Simulation summary

[DFT-PBE] VMoCo2Si2 (space group P-4m2, #115), neutral cobalt-on-vanadium antisite defect, 24-atom cell: mean outward displacement of first-shell atoms from the defect site = 0.096 Å, largest displacement of a host atom = 0.096 Å
[DFT-PBEsol] Sr2MgB2S6 (space group C2/m, #12), neutral sulfur monovacancy (3-fold site), 33-atom cell: mean outward displacement of first-shell atoms from the defect site = 0.019 Å, largest displacement of a host atom = 0.704 Å
[DFT-PBEsol] FeAsS (space group P21/c), neutral As vacancy, 36-atom cell: mean outward displacement of first-shell atoms from the defect site = 0.027 Å, largest displacement of a host atom = 0.111 Å
[PBE+D3(BJ)] WMoSe3Te (space group P3m1, #156), neutral selenium monovacancy (site 6 of 6), 36-atom cell: mean outward displacement of first-shell atoms from the defect site = 0.061 Å, largest displacement of a host atom = 0.138 Å